DFT results

According to DFT (r2SCAN), defect complex of an oxygen vacancy and an added hydrogen atom near the a-Al₂O₃/a-InGa₃Zn₂O₈ heterointerface (a-Al₂O₃ side of interface 2, d = 0.4 Å) (remark: one site in one model; shallow levels aren't counted; the passivant doesn't stay bonded at the defect; includes a wider rearrangement of the stack) has a stable charge across the gap of amorphous InGa3Zn2O8 of 3 e.

According to hybrid DFT (HSE06), Ti on Ga's site near the interface of amorphous HfO2 on amorphous InGa3Zn2O8 (3.0 Å into the amorphous InGa3Zn2O8 from interface 1) (remark: one site in one model; shallow levels aren't counted) has a stable charge across the gap of amorphous InGa3Zn2O8 of 1 e.